DFT results

Formula & System & Theory & Remark & Result \\
\hline
HfO2 & Au migration by the interstitial mechanism, monoclinic, charge +3 & HSE & In earlier runs, with structures that HSE06 relaxed itself, its barrier was 3.87 eV, so r2SCAN's may not suit this or the later methods; this method missed its lab check & E_m (3D) 4.06 eV \\
SiC & Ge migration by the interstitial mechanism, 3C, charge 0 & RPA+ on HSE06's orbitals & HSE06's gap at that k-point is only 0.44 eV in one structure, and the RPA is unsure at small gaps; HSE06's own value at that k-point differs by 0.55 eV from that with the cell's usual sampling, so the defect's levels disperse or its state differs; The program warned of gap_may_close; this method missed its lab check & E_m (3D) 1.85 eV \\
rock-salt MgO & interstitial Zn (Zn_i) diffusion, 2+ charge state & r²SCAN & this method missed its lab check & E_m (3D) 0.83 eV \\
ordered crystalline InGaZnO4 & interstitial H (H_i) diffusion, 1+ charge state & r²SCAN & this method missed its lab check & energy barrier to migration along [0 1 0] 0.38 eV \\